SbScSe₂Te (space group No. 160)
functional: PBE+D3(BJ)
ΔEf: -0.92 eV atom⁻¹

B₂CoFe (space group No. 31)
functional: WC
remark: doubtful: it includes the strain energy of another functional's geometry
ΔEf: -0.44 eV atom⁻¹

Cs₄O₆SeW (space group No. 143)
functional: LDA
ΔEf: -1.87 eV atom⁻¹

NbSe₈W₃ (space group No. 6)
functional: LDA
remark: doubtful: it includes the strain energy of another functional's geometry
ΔEf: -0.57 eV atom⁻¹

ordered SnSe₁.₂₅S₀.₇₅ (space group No. 8)
functional: MACE-MPA-0+D3(BJ) (machine-learned potential)
ΔEf: -0.46 eV atom⁻¹

Ge₅SiVW₂ (space group No. 8)
functional: MACE-MPA-0 (machine-learned potential)
ΔEf: -0.10 eV atom⁻¹

AuCuSb2 (space group P-3m1)
functional: PBE+D3(BJ)
remark: doubtful: it includes the strain energy of another functional's geometry
ΔEf: -0.02 eV atom⁻¹

rock-salt lead selenide (space group No. 225)
functional: r²SCAN
remark: doubtful: it includes the strain energy of another functional's geometry
ΔEf: -0.68 eV atom⁻¹
experimental value: formation enthalpy = -102.9 kJ/mol (298 K)

ordered W₀.₅Mo₀.₅S₂ (space group No. 59)
functional: r2SCAN+rVV10
remark: doubtful: it includes the strain energy of another functional's geometry
ΔEf: -1.02 eV atom⁻¹

perovskite magnesium metagermanate
functional: LDA
remark: doubtful: it includes the strain energy of another functional's geometry
ΔEf: -2.48 eV atom⁻¹
experimental value: MgGeO3 (phase not stated): formation enthalpy = -1208.3 kJ/mol, or -2.5046 eV/atom (298 K)

Cl₆ScY (space group No. 146)
functional: PET-OMAD-S+D3(BJ) (machine-learned potential)
ΔEf: -2.33 eV atom⁻¹

HfTaSi (space group Fmmm)
functional: GGA-PBE
ΔEf: -0.64 eV atom⁻¹